RPBE//rev-vdW-DF2 run on WO2I(ads) on W(110) (remark: the same calculation in rev-vdW-DF2 missed its lab check on binding energies; some starts fell apart, so it may be short-lived) finished: harmonic Gibbs free energy of adsorption at 10 Pa and 200 °C = -2.32 eV, harmonic Gibbs free energy of adsorption at 10 Pa and 300 °C = -2.02 eV, harmonic Gibbs free energy of adsorption at 10 Pa and 400 °C = -1.72 eV